DFT results

hexagonal Ti$_2$IrAl$_3$ (space group P6$_3$/mmc) by DFT (r2SCAN) => quadrupole coupling size (Al) 4.87 MHz, highest NQR line (Al) 1.34 MHz